When one N2 molecule in phosphosilicate glass with one P to eight Si (modelled as Si32P4O74) (at one cell's lowest site, centred 3.13 Å from the nearest atom of the undisturbed glass, closest contact N to O 3.08 Å, at rest) is calculated with r2SCAN+rVV10 (remark: the glass is a bond-switching model), the Bader charge q_mol of the molecule is -0.01 e, the molecular bond length is 1.113 Å, the largest shift in position of a host atom is 0.10 Å and the host strain energy is 0.01 eV. When one CH4 molecule in Si22C22O33H66 supercell representing low-k OSG (SiCOH) with one terminal methyl per Si (transition-state structure in one cell's limiting constriction, whose centre lies 1.79 Å from the nearest atom of the undistorted network, shortest contact 2.25 Å from guest H to host O) is calculated with r2SCAN+rVV10 (remark: the glass is a bond-switching model; one of the path's saddles is unconfirmed, so the barrier may be too low; a lower path may be missing), the Bader charge q_mol of the molecule is 0.00 e, the maximum intramolecular bond distance is 1.089 Å, the largest shift in position of a host atom is 2.24 Å, the host strain energy is 0.40 eV and the ΔE_strain remaining in the host after gas removal is 0.12 eV.